{"formula": "reactant complex of the gas-phase abstraction Ni(Me-amd)2 + CH3 → Ni(CH3NC(CH3)NCH2)(Me-amd) + CH4", "case": "doublet; Me-amd: N,N'-dimethylacetamidinate", "xc": "ωB97X-D3(BJ)", "C–H separation for the bond that undergoes scission in the reaction [Å]": 1.12, "Mayer bond order of the C–H bond broken in the reaction": 0.87, "C–H separation for the bond created by the reaction [Å]": 2.75, "bond order (Mayer) of the C–H bond formed on going from reactants to products": 0.00}
{"formula": "the reactant complex of the gas-phase abstraction Rh(Me-amd)(CO)2 + CH3 → Rh(CH3NC(CH2)NCH3)(CO)2 + CH4", "case": "doublet; Me-amd: N,N'-dimethylacetamidinate", "xc": "ωB97X-D3(BJ)", "C–H separation for the bond that undergoes scission in the reaction [Å]": 1.10, "Mayer bond order of the C–H bond broken in the reaction": 0.93, "C–H separation for the bond created by the reaction [Å]": 2.84, "bond order (Mayer) of the C–H bond formed on going from reactants to products": 0.03}
{"formula": "transition state of the gas-phase abstraction Rh(Me-amd)(CO)2 + Cl → Rh(CH3NC(CH3)NCH2)(CO)2 + HCl", "case": "doublet path; Me-amd: N,N'-dimethylacetamidinate", "xc": "ωB97X-D3(BJ)", "C···H separation in the bond undergoing cleavage [Å]": 1.21, "order of the breaking carbon-hydrogen bond from Mayer analysis": 0.69, "forming Cl–H bond length [Å]": 1.84, "Mayer bond order between the bond-forming Cl and H atoms": 0.30}
{"formula": "the gas-phase abstraction Ir(acac)(cod) + CH3 → Ir(CH3C(O)CHC(CH2)O)(cod) + CH4", "case": "acac: acetylacetonate, cod: 1,5-cyclooctadiene", "xc": "ωB97X-D3(BJ)", "length of the reacting C–H bond in the first reactant [Å]": 1.10, "Mayer bond order of the reacting C-H bond in the first reactant": 0.95, "net charge on the Ir atom in reactant 1 by Hirshfeld partitioning [e]": 0.20, "q(C) at the reaction center of reactant 1 (Hirshfeld) [e]": -0.11}
{"formula": "Ru(C6H6) + CH4 → RuH(C6H6)(CH3) (gas phase, oxidative addition)", "xc": "ωB97X-D3(BJ)", "r(C-H) for the reacting bond of reactant 2 [Å]": 1.10, "Mayer bond order (MBO) of the reactive C–H bond in the second reactant": 1.00, "C Hirshfeld charge (reactant 2) [e]": -0.17}
{"formula": "reactant complex of the gas-phase abstraction Cu(iPr-amd) + NH2 → Cu(CH3CH(CH3)NC(CH2)NCH(CH3)CH3) + NH3", "case": "doublet; iPr-amd: N,N'-diisopropylacetamidinate", "xc": "ωB97X-D3(BJ)", "C–H separation for the bond that undergoes scission in the reaction [Å]": 1.10, "Mayer bond order of the C–H bond broken in the reaction": 0.94, "N–H separation for the bond created by the reaction [Å]": 6.18, "bond order (Mayer) of the N–H bond formed on going from reactants to products": 0.00}
{"formula": "Sc(N(CH3)2)3 + OH → Sc(CH3NCH2)(N(CH3)2)2 + H2O in the gas phase", "xc": "ωB97X-D3(BJ)", "length of the reacting C–H bond in the first reactant [Å]": 1.11, "Mayer bond order of the reacting C-H bond in the first reactant": 0.95, "net charge on the Sc atom in reactant 1 by Hirshfeld partitioning [e]": 0.68, "q(C) at the reaction center of reactant 1 (Hirshfeld) [e]": -0.07}
{"formula": "transition state of the gas-phase oxidative addition Mo(CH2CHCH2)Cp(CO) + CH4 → MoH(CH2CHCH2)(CH3)Cp(CO)", "case": "singlet PES", "xc": "ωB97X-D3(BJ)", "C···H separation in the bond undergoing cleavage [Å]": 1.55, "order of the breaking carbon-hydrogen bond from Mayer analysis": 0.29, "forming Mo–C bond length [Å]": 2.29, "Mayer bond order between the bond-forming Mo and C atoms": 0.77, "forming Mo–H bond length [Å]": 1.69, "Mayer bond order between the bond-forming Mo and H atoms": 0.52}